Computed values

| compound | system | method | remark | result |
|---|---|---|---|---|
| pristine Cu(111) | reaction Hf(NEtMe)4 → C12H31HfN4* + H* (by C-H scission; Hf(NEtMe)4 = tetrakis(ethylmethylamido)hafnium) at a full inhibitor layer of acetic acid (bound by AcOH → C2H3O2* + ½ H2; 6.7 per nm²), 1.48 nm² of surface per supercell | optB88-vdW//r2SCAN+rVV10 | not checked against measurements; the inhibitors move aside, over an unknown barrier | apparent activation energy relative to the separated reactants 1.80 eV; activation energy from the adsorbed state 2.61 eV; ΔETS = ETS(with inhibitor) − ETS(without inhibitor), best site on each surface 2.73 eV |
| amorphous Si3N4, surface groups: 4.3 NH2/nm² + 4.3 NH/nm² | reaction N-H* + TiBr4 → N-TiBr3* + HBr, 1.16 nm² of surface per supercell | r2SCAN+rVV10 | this method missed its lab check on barriers; its edge-sharing tetrahedra may be unusually reactive; one patch of a glass that a learned potential made; the saddle may be that of another motion; the slab has a lower form | apparent activation energy relative to the separated reactants -0.49 eV |
| pristine Ru(0001) | reaction [C5H7O2]* + Ru(chd)(CO)3 → [C5H7O2]Ru(chd)(CO)2* + CO (Ru(chd)(CO)3 = tricarbonyl(1,3-cyclohexadiene)ruthenium) at a full inhibitor layer of acetylacetone (enol) (bound by Hacac → C5H7O2* + ½ H2; 2.5 per nm²), 1.57 nm² of surface per supercell | rev-vdW-DF2//r2SCAN+rVV10 | not checked against measurements; an unconfirmed saddle | apparent activation energy relative to the separated reactants 1.22 eV; activation energy from the adsorbed state 1.89 eV |
| clean (100) surface of TiN | reaction SiMe2(NMe2)2 → SiMe2(NMe2)* + NMe2* (dissociative adsorption), slab model with a 1.16 nm² lateral cell | RPBE//r2SCAN+rVV10 | r2SCAN+rVV10 missed its lab check on barriers; crowded by its periodic images | TS energy vs. separated reactants 1.64 eV; ΔE‡_rev 0.15 eV |
| amorphous SiO2 surface with an OH density of 4.1 nm⁻² | reaction O-H* + HfCp(OMe)3 → O-Hf(C5H5)(OMe)2* + MeOH (HfCp(OMe)3 = (cyclopentadienyl)trimethoxohafnium) at a full inhibitor layer of (dimethylamino)trimethylsilane (bound by SiMe3(NMe2) + H* → SiC3H9* + C2H7N; 2.8 per nm²), less one molecule per cell,, 1.45 nm² of surface per supercell | ωB97M-V//r2SCAN+rVV10 | not checked against measurements; one patch of a glass that a learned potential made; the slab has a lower form | apparent activation energy relative to the separated reactants -0.73 eV; activation energy from the adsorbed state 0.12 eV; ΔETS = ETS(with inhibitor) − ETS(without inhibitor), best site on each surface 0.35 eV; energy of the adsorbed products relative to the separated reactants -1.38 eV; reaction energy including product desorption, relative to the separated reactants -0.72 eV |
| amorphous Al2O3 with 7.2 OH per nm² | reaction [C2H5S2]* + MoO2Cl2 → Cl* + [C2H5S2]MoO2Cl at a full inhibitor layer of 1,2-ethanedithiol (bound by ethanedithiol + OH* → C2H5S2* + H2O; 2.7 per nm²), 1.11 nm² cell | optB88-vdW//r2SCAN+rVV10 | not checked against measurements; an unconfirmed saddle; one patch of a glass that a learned potential made; the slab has a lower form | apparent activation energy relative to the separated reactants -0.64 eV; activation energy from the adsorbed state 0.47 eV |
| bare W(110) | reaction Ru(tmm)(CO)3 → Ru(CO)3* + tmm* (Ru(tmm)(CO)3 = tricarbonyl(trimethylenemethane)ruthenium), 1.13 nm² cell | rev-vdW-DF2//r2SCAN+rVV10 | r2SCAN+rVV10 missed its lab check on barriers; a higher saddle may lie on the way | apparent activation energy relative to the separated reactants -4.34 eV |
| amorphous HfO2 with 6.7 OH per nm² | reaction O-H* + HfCp2Cl2 → O-Hf(C5H5)Cl2* + CpH (HfCp2Cl2 = dichlorobis(cyclopentadienyl)hafnium) at a full inhibitor layer of butanethiol (bound by BuSH + OH* → C4H9S* + H2O; 3.3 per nm²), less one molecule per cell,, 1.19 nm² cell | rev-vdW-DF2//r2SCAN+rVV10 | not checked against measurements; from a constrained structure, not a true saddle; one patch of a glass that a learned potential made | apparent activation energy relative to the separated reactants 0.46 eV; activation energy from the adsorbed state 1.23 eV; ΔETS = ETS(with inhibitor) − ETS(without inhibitor), best site on each surface 0.88 eV |
| Zn2SiO4 (amorphous) | reaction Zn-O + H2O → Zn-OH + H-O of one molecule with one Zn-O bond, lowest located in a site search for this bond type | r2SCAN on r2SCAN+rVV10 geometries | barely checked against measurements; a learned potential made the glass; probably about 0.2 eV too low, to judge by coupled cluster on molecules; the search is unsure in glasses with a metal; the molecule may have easier ways to react; the attacked bond doesn't fully break | saddle-point energy (isolated molecule + pristine glass taken as zero) -0.59 eV |
| native oxide of Co metal (wurtzite CoO(0001) model, 5.7 bridging OH groups per nm²) | reaction Ru(EtCp)2 → C14H17Ru* + H* (by C-H scission, and then H2O leaves to the gas; Ru(EtCp)2 = bis(ethylcyclopentadienyl)ruthenium) at a full inhibitor layer of acetylacetone (enol) (bound by Hacac + OH* → C5H7O2* + H2O; 2.8 per nm²), less one molecule per cell,, 1.40 nm² of surface per supercell | optB88-vdW//r2SCAN+rVV10 | not checked against measurements; an unconfirmed saddle; this method nearly closes the oxide's gap | apparent activation energy relative to the separated reactants 0.21 eV; activation energy from the adsorbed state 1.23 eV; ΔETS = ETS(with inhibitor) − ETS(without inhibitor), best site on each surface 0.24 eV |